DFT results

r2SCAN shifted to the HSE06 gap predicts that SbO(SO₄) in P-1 has a direct absorption edge (α = 1 μm⁻¹) of 3.19 eV, a calculated blueshift of the absorption onset from the bandgap of 0.09 eV, a direct absorption edge (α = 10 μm⁻¹) of 3.31 eV, a direct absorption coefficient at 589 nm of 0.00 per μm and a theoretical maximum power conversion efficiency of a 0.5 μm thick solar cell from direct absorption of 2.8 %.

r2SCAN+rVV10 shifted to the HSE06 gap predicts that C₁₂H₁₃CdNO₆S₂ in P2₁ has a direct absorption edge (α = 1 μm⁻¹) of 5.01 eV, a calculated blueshift of the absorption onset from the bandgap of 0.05 eV, a direct absorption edge (α = 10 μm⁻¹) of 5.23 eV, a direct absorption coefficient at 589 nm of 0.00 per μm and a theoretical maximum power conversion efficiency of a 0.5 μm thick solar cell from direct absorption of 0.0 %.

r2SCAN shifted to the HSE06 gap predicts that sodium lanthanum tungsten oxide (Na₅LaW₄O₁₆) in I4₁/a has a direct absorption edge (α = 1 μm⁻¹) of 6.46 eV, a calculated blueshift of the absorption onset from the bandgap of 0.09 eV, a direct absorption edge (α = 10 μm⁻¹) of 6.53 eV, a direct absorption coefficient at 589 nm of 0.00 per μm and a theoretical maximum power conversion efficiency of a 0.5 μm thick solar cell from direct absorption of 0.0 %.

r2SCAN+rVV10 shifted to the HSE06 gap predicts that (H₃O)Br·2H₂O in P1 has a direct absorption edge (α = 1 μm⁻¹) of 5.44 eV, a calculated blueshift of the absorption onset from the bandgap of 0.10 eV, a direct absorption edge (α = 10 μm⁻¹) of 6.49 eV, a direct absorption coefficient at 589 nm of 0.00 per μm and a theoretical maximum power conversion efficiency of a 0.5 μm thick solar cell from direct absorption of 0.0 %.

r2SCAN+U shifted to the HSE06 gap predicts that orthorhombic Pr₂NiO₄ in Cmce (remark: 4f levels left out) has a direct absorption edge (α = 1 μm⁻¹) of 4.33 eV, a calculated blueshift of the absorption onset from the bandgap of 0.93 eV, a direct absorption edge (α = 10 μm⁻¹) of 5.24 eV, a direct absorption coefficient at 589 nm of 0.00 per μm and a theoretical maximum power conversion efficiency of a 0.5 μm thick solar cell from direct absorption of 0.0 %.

r2SCAN+U shifted to the HSE06 gap predicts that orthorhombic LuFeO₃ in Pnma has a direct absorption edge (α = 1 μm⁻¹) of 3.72 eV, a calculated blueshift of the absorption onset from the bandgap of 0.02 eV, a direct absorption edge (α = 10 μm⁻¹) of 3.91 eV, a direct absorption coefficient at 589 nm of 0.00 per μm and a theoretical maximum power conversion efficiency of a 0.5 μm thick solar cell from direct absorption of 0.5 %.

r2SCAN+rVV10 shifted to the HSE06 gap gives C₁₅H₂₃AlSi in P-1 a direct absorption edge (α = 1 μm⁻¹) of 3.53 eV, a calculated blueshift of the absorption onset from the bandgap of 0.08 eV, a direct absorption edge (α = 10 μm⁻¹) of 3.69 eV, a direct absorption coefficient at 589 nm of 0.00 per μm and a theoretical maximum power conversion efficiency of a 0.5 μm thick solar cell from direct absorption of 1.1 %.

r2SCAN+rVV10 shifted to the HSE06 gap gives Sb₅O₇I in P-62c a direct absorption edge (α = 1 μm⁻¹) of 3.68 eV, a calculated blueshift of the absorption onset from the bandgap of 0.21 eV, a direct absorption edge (α = 10 μm⁻¹) of 4.11 eV, a direct absorption coefficient at 589 nm of 0.00 per μm and a theoretical maximum power conversion efficiency of a 0.5 μm thick solar cell from direct absorption of 0.7 %.

r2SCAN+U shifted to the HSE06 gap predicts that cesium nickel palladium fluoride (CsNiPdF₆) in C2 has a direct absorption edge (α = 1 μm⁻¹) of 2.86 eV, a calculated blueshift of the absorption onset from the bandgap of 0.04 eV, a direct absorption edge (α = 10 μm⁻¹) of 4.49 eV, a direct absorption coefficient at 589 nm of 0.00 per μm and a theoretical maximum power conversion efficiency of a 0.5 μm thick solar cell from direct absorption of 2.4 %.

r2SCAN shifted to the HSE06 gap predicts that RbCd(CO₃)F in P-6m2 has a direct absorption edge (α = 1 μm⁻¹) of 5.35 eV, a calculated blueshift of the absorption onset from the bandgap of 1.76 eV, a direct absorption edge (α = 10 μm⁻¹) of 6.06 eV, a direct absorption coefficient at 589 nm of 0.00 per μm and a theoretical maximum power conversion efficiency of a 0.5 μm thick solar cell from direct absorption of 0.0 %.

r2SCAN+rVV10 shifted to the HSE06 gap predicts that C₁₁H₁₆O₅ in P-1 has a direct absorption edge (α = 1 μm⁻¹) of 5.37 eV, a calculated blueshift of the absorption onset from the bandgap of 0.16 eV, a direct absorption edge (α = 10 μm⁻¹) of 7.29 eV, a direct absorption coefficient at 589 nm of 0.00 per μm and a theoretical maximum power conversion efficiency of a 0.5 μm thick solar cell from direct absorption of 0.0 %.

r2SCAN+rVV10 shifted to the HSE06 gap predicts that Cs2PaSI5 in I4mm has a direct absorption edge (α = 1 μm⁻¹) of 3.11 eV, a calculated blueshift of the absorption onset from the bandgap of 0.22 eV, a direct absorption edge (α = 10 μm⁻¹) of 3.37 eV, a direct absorption coefficient at 589 nm of 0.00 per μm and a theoretical maximum power conversion efficiency of a 0.5 μm thick solar cell from direct absorption of 3.3 %.